{"compound": "Hf(NEtMe)4 adsorbed on hydroxylated monoclinic HfO2(-111), with 2.3 terminal OH, 2.3 bridging OH and 2.3 H2O per nm²", "system": "coverage 0.76 per nm², reacted: HfC12H33N4 (with H from the surface, on Hf and O)", "method": "ωB97M-V//r2SCAN+rVV10", "remark": "not checked against measurements; other products may be lower", "reactive adsorption energy from the gas (negative if exothermic) [eV]": -2.97}
{"compound": "(101) surface of α-cristobalite SiO₂ with 4.9 Q³ silanols/nm²", "system": "band of the bend of OH bonded to Ge (the higher in wavenumber of 2 such; one mode per cell) at the reacting site after the step Ge-O-H* + HfCl4 → Ge-O-HfCl3* + HCl (earlier: GeCl4 binds at O-H and loses Cl as HCl, then H2O replaces the grafted group's Cl with OH, releasing HCl (three times)), cell area 1.6 nm²", "method": "PBEsol", "remark": "not checked against measurements; the product may have lower forms; rough, from few k-points", "IR intensity per cell summed over both in-plane directions [km/mol]": 78}